A surface Al atom (bonded to 5 O; 3.0 Å below the adsorbate-free surface's top heavy atom) beside reacted InMe3 (split into C2H6In (on O) and CH3 (on Al)) on pristine surface of amorphous Al2O3 (surface coverage 0.90 nm⁻²) was studied in HSE06 ΔSCF on r2SCAN+rVV10 geometries (remark: its lab check passed, but had no case like this; one small patch, and a learned potential made the glass; other products may be lower), where its XPS chemical shift of Al 2p3/2 from the substrate component equals 0.04 eV.
Within r2SCAN with semicore states, amorphous indium gallium oxide with an atomic In:Ga ratio of 1:5 (in the absence of defects) (remark: such values missed their lab check; a learned potential made the glass) is found to have a gallium-71 mean absolute C_Q (max of 8 quenched samples) of 20.2 MHz and a 1σ scatter of the mean quadrupole coupling constant magnitude C_Q of ⁷¹Ga over 8 quenched samples of 1.0 MHz.
A Zn atom (bonded to 5 O; 2.51 Å from the defect) at two interstitial H from a split H2 (charge 0; as one H on metal and a hydroxyl; the metals nearest to either H are Zn at 1.7 Å, Zn at 1.8 Å, Ga at 2.3 Å, Zn at 2.5 Å and In at 2.7 Å) in amorphous multicomponent oxide with In, Ga and Zn cations in a mole ratio of 1:3:6 was studied in HSE06 on r2SCAN geometries (remark: such values missed their lab check; a learned potential made the glass; the sign means little, as η is near 1), where its ⁶⁷Zn quadrupolar coupling constant C_Q equals 8.8 MHz.
An N atom (bonded to 2 C and Zr; one of 2 alike) of intact adsorbed Zr(NEtMe)4 on bare monoclinic ZrO2(-111) (coverage 0.75 per nm²) was studied in r2SCAN on r2SCAN+rVV10 geometries, where its Bader charge on N in the ground state equals -1.27 e, its QTAIM charge of N in the presence of the core hole, including the hole's charge equals -1.21 e, its adsorbate's uptake of Bader electrons in response to core ionisation (overstates the charge transfer) equals 0.18 and its initial-state N 1s CLS range over like atoms (max − min) equals 0.31 eV.
Within r2SCAN, the B-C pair (interstitial B and interstitial C) in Ru (ruthenium metal) (No. 194) (separated by 3.51 Å, 1 host atom adjacent to both, 6 Ru around B, 6 Ru around C, 96-site supercell) is found to have an excess relaxation volume of the pair over the two separated defects combined of 0.2 Å³, a max. displacement of a matrix atom of 0.14 Å, a Bader charge on B of -0.04 e, a minimum B-Ru distance of 2.00 Å, a Bader charge on C of -0.84 e and a minimum C-Ru distance of 1.98 Å.
Within ωB97M-V/SMD//B3LYP-D4, aqueous hydrolysis, with H3PO4 assisting, of the Si-O bond joining Si(CH3)3 and OSi(OH)3 in a silylated-oxide or low-k-film cluster model (3 extra explicit H2O, [etchant] = 1 M, direct route, no adduct) (remark: this method missed its lab check) is found to have an electronic energy of the reactant complex relative to the isolated reactants of -42.5 kJ mol⁻¹.
Ru at an interstitial site (Ru_i) in diamond (carbon) (in the lowest-lying minimum on its diffusion path) was studied in PBEsol (remark: a rival form or path lies close; the same calculation in r2SCAN missed its lab check), where its relaxation volume ΔV_rel of the 0 charge state equals 21.7 Å³.
the cleavage of the Hf-N bond by aqueous F⁻ in the HfF3-NH2 cluster model of an oxidized Hf nitride surface (microsolvated by 3 extra waters, 1 mol/L etchant, metal binds the entering ligand first) was studied in DLPNO-CCSD(T)/CBS//B3LYP-D4 plus ωB97M-V/SMD solvation (remark: this method missed its lab check; the metal has fewer neighbors than in many solids, so may react far more easily than its film; the metal may hold too few waters; ωB97M-V's barriers on metals are below measured ones), where its ΔG‡(25 °C, largest rise from reactants or any earlier minimum) equals 54.3 kJ mol⁻¹ and its log10 of the pseudo-first-order Eyring rate constant per bond in s⁻¹ at 25 °C and 1 mol/L etchant equals 3.3.